Task: estimate the DFT-LDA result for Tl2Ga2STe3 [P3m1].
Answer: isotropic shear modulus μ (Hill approximation) 14.72 GPa, Hill-averaged Young's modulus 37.82 GPa, elastic stiffness constant C11 64.42 GPa, elastic stiffness constant C12 20.90 GPa, elastic stiffness constant C13 14.16 GPa and elastic stiffness constant C33 43.16 GPa

Q: What does PBE0-1/3 give for MgPbSeS [I41md]?
A: The volume is 23.7 Å³/atom.

Q: What does MACE-MPA-0+D3(BJ) (machine-learned potential) give for Al2Mg2S3Te2 [P-3m1] (-2.4% biaxial strain in the (0001) plane) (remark: without LO-TO splitting)?
A: The maximum zone-center phonon frequency (no LO-TO splitting) is 564 cm-1.

Task: estimate the hybrid DFT (HSE06) result for HKO [Cmc21].
Answer: theoretical Eg^dir 5.626 eV

Task: estimate the hybrid DFT (HSE06) result for BaMgS2 [Pmmn].
Answer: volume 25.4 Å³/atom

Q: What does DFT (PBEsol) give for Ba2Cl2MgS2 [I4/mmm]?
A: The electron effective mass m* is 0.86 mₑ.

Q: What does BEEF-vdW give for Te4Ti [P4/mcc]?
A: The theoretical band gap is 0.00 eV.

Task: estimate the optPBE-vdW result for BaCrNiAs2 [I-4m2] (at 16 GPa).
Answer: theoretical band gap 0.00 eV

Q: What does r²SCAN+rVV10 give for HfMoPtS6 [P3m1] (remark: without LO-TO splitting)?
A: The maximum zone-center phonon frequency (no LO-TO splitting) is 355 cm-1.

Task: estimate the DFT (r2SCAN) result for GaAlB2Sb4 [Amm2] (remark: doubtful: the gap is so narrow that the bands may be crossed or inverted).
Answer: theoretical band gap 0.11 eV

Task: estimate the rVV10 result for CO2 [R-3m] (at 3 GPa).
Answer: frequency of the lowest Γ-point optical mode (negative values denote imaginary frequencies) 209.5 cm-1

Task: estimate the HSE12 result for AlSeTe3TlZn [P1].
Answer: frequency of the lowest Γ-point optical mode (negative values denote imaginary frequencies) 52.58 cm-1

Q: What does DFT (r2SCAN) give for CoGe [Pnma]?
A: The frequency of the lowest Γ-point optical mode (negative values denote imaginary frequencies) is 115.1 cm-1.

Task: estimate the PET-OMat-S (machine-learned potential) result for BGa3In2P6 [Pmm2].
Answer: volume 20.8 Å³/atom

Q: What does PET-OMAD-S (machine-learned potential) give for AuB2Zr2 [Cmmm]?
A: The formation energy per atom is -0.85 eV/atom.

Task: estimate the hybrid DFT (HSE06) result for As4Ga8P3Sb [Pm].
Answer: theoretical band gap 1.05 eV

Q: What does DFT (r2SCAN) give for GeMgO8Zn5 [Immm]?
A: The volume is 10.2 Å³/atom.

Q: What does DFT (PBEsol) give for InGa3As2Sb2 [R3m]?
A: The theoretical band gap is 0.00 eV.

Q: What does PET-MAD-S 1.6 (machine-learned potential) give for WMo8 [I4/mmm] (remark: without LO-TO splitting)?
A: The maximum zone-center phonon frequency (no LO-TO splitting) is 231 cm-1.

Task: estimate the DFT (PBEsol) result for Pt3V2Zn [P4/mmm].
Answer: DOS within ~0.2 eV of EF 0.600 states/eV per atom, isotropic shear modulus μ (Hill approximation) 120.7 GPa, Hill-averaged Young's modulus 310.1 GPa, elastic stiffness constant C11 490.4 GPa, elastic stiffness constant C12 87.41 GPa and elastic stiffness constant C13 162.6 GPa

Q: What does DFT (r2SCAN) give for Al2AsGa2Sb3 [Cm] (on the lattice of Ga2Al2PSb3)?
A: The frequency of the lowest Γ-point optical mode (negative values denote imaginary frequencies) is 49.08 cm-1.

Q: What does DFT-LDA give for tetragonal Ge2Mo (-1.2% uniaxial strain along [100])?
A: The DOS within ~0.2 eV of EF is 0.246 states/eV per atom, the average Fermi velocity is 4.034 10⁵ m/s, the total energy per atom referenced to zero strain is 1.938 meV atom⁻¹ and the uniaxial tensile stress (negative in compression) is -3.498 GPa.

Q: What does DFT (r2SCAN) give for BaHfO8P2 [P-3m1]?
A: The volume is 15.0 Å³/atom.

Q: What does DFT (r2SCAN) give for BeS2SeZn2 [P3m1]?
A: The formation energy per atom is -0.94 eV/atom.